{"formula": "TiMo5", "sg": "C2/m", "xc": "r2SCAN+D4, from the optical spectrum", "plasma frequency of the conduction electrons [eV]": 6.28}
{"formula": "TbAl2Ge2", "sg": "P-3m1", "xc": "r2SCAN+rVV10, from the optical spectrum", "plasma frequency of the conduction electrons [eV]": 4.83}
{"formula": "HoNiCu4", "sg": "P-6m2", "xc": "r2SCAN, from the optical spectrum", "plasma frequency of the conduction electrons [eV]": 4.79}
{"formula": "ZrInAl", "sg": "I4_1/amd", "xc": "r2SCAN, from the optical spectrum", "plasma frequency of the conduction electrons [eV]": 3.49}
{"formula": "CaLaNi2", "sg": "Amm2", "xc": "r2SCAN, from the optical spectrum", "plasma frequency of the conduction electrons [eV]": 3.47}
{"formula": "Ca3Pd2Ga2", "sg": "Pbcm", "case": "wavelength: 633, thickness: 10", "xc": "PBEsol, from the optical spectrum", "plasma frequency of the conduction electrons [eV]": 2.30}
{"formula": "AuSb2", "sg": "Pa-3", "case": "wavelength: 633, thickness: 10", "xc": "r2SCAN, from the optical spectrum", "plasma frequency of the conduction electrons [eV]": 4.86}
{"formula": "Sr4Rh3C5", "sg": "C2/m", "case": "wavelength: 555, thickness: 200", "xc": "PBEsol, from the optical spectrum", "plasma frequency of the conduction electrons [eV]": 2.05}
{"formula": "Hf4MnN2", "sg": "Cmcm", "xc": "r2SCAN, from the optical spectrum", "plasma frequency of the conduction electrons [eV]": 2.59}
{"formula": "Y3GaO", "sg": "Pnma", "case": "wavelength: 555, thickness: 200", "xc": "r2SCAN, from the optical spectrum", "plasma frequency of the conduction electrons [eV]": 1.35}
{"formula": "ScPtSn", "sg": "P-62c", "xc": "r2SCAN, from the optical spectrum", "plasma frequency of the conduction electrons [eV]": 1.91}
{"formula": "Ba2Nb5O9", "sg": "P4/mmm", "xc": "r2SCAN, from the optical spectrum", "plasma frequency of the conduction electrons [eV]": 3.08}
{"formula": "MnPd2As", "sg": "Fm-3m", "xc": "r2SCAN, from the optical spectrum", "plasma frequency of the conduction electrons [eV]": 5.11}
{"formula": "TiTa2Mo", "sg": "Immm", "xc": "r2SCAN+rVV10, from the optical spectrum", "plasma frequency of the conduction electrons [eV]": 5.97}
{"formula": "SrNi2Ir3", "sg": "P6/mmm", "case": "wavelength: 633, thickness: 10", "xc": "PBEsol, from the optical spectrum", "plasma frequency of the conduction electrons [eV]": 4.72}
{"formula": "antiperovskite Ti3AlN", "case": "wavelength: 633, thickness: 10", "xc": "PBEsol, from the optical spectrum", "plasma frequency of the conduction electrons [eV]": 2.04}